gas-phase reaction HfCp2Cl2 + cyclo[NHSiH2NHSiH2] → Hf(NHSiH2NHSiH2Cl)Cp2Cl, second reactant: a molecular model of a silazane ring of two Si; surface modeled: silicon nitride by ωB97X-D3(BJ) => length of the reacting Hf–Cl bond in the first reactant 2.41 Å, MBO(Hf–Cl) for the reacting bond in the first reactant 1.03, Hirshfeld partial charge on the Hf atom of the first reactant 0.51 e
gaseous HfCl(NH3)⁻, triplet, anion of: amminechlorohafnium by ωB97X-D3(BJ) (remark: a ground state's spin is unsure; more diffuse functions might bind the anion more) => internuclear separation R(Hf–Cl) 2.383 Å, internuclear separation R(Hf–N) 2.306 Å, bond angle ∠(Cl–Hf–N) 178 degrees
gas-phase reaction HfCpCl3 + Si(NH2)(OSiH3)3 → Hf(NH2)CpCl2 + SiCl(OSiH3)3, second reactant: a molecular model of an amino group on oxide; surface modeled: silicon oxynitride by ωB97X-D3(BJ) => length of the reacting Hf–Cl bond in the first reactant 2.35 Å, MBO(Hf–Cl) for the reacting bond in the first reactant 1.10, Hirshfeld partial charge on the Hf atom of the first reactant 0.56 e, bond distance d(Si–N) (reactant 2, reacting bond) 1.70 Å, Mayer bond order of the reacting Si-N bond in the second reactant 1.31, reaction-site Si charge in the second reactant from Hirshfeld population analysis 0.58 e
the gas-phase reaction HfCpCl3 + cyclo[OSiH2OSiH2] → Hf(OSiH2OSiH2Cl)CpCl2, second reactant: a molecular model of a siloxane ring of two Si; surface modeled: silica by ωB97X-D3(BJ) => product Hf-Cl distance for the bond that was broken 4.14 Å, product Mayer bond order for the broken hafnium–chlorine bond 0.04, new Hf–O bond length in the product 1.94 Å, Hf–O Mayer bond order in the product (new bond) 1.00, new Si–Cl bond length in the product 2.06 Å, Si–Cl Mayer bond order in the product (new bond) 1.08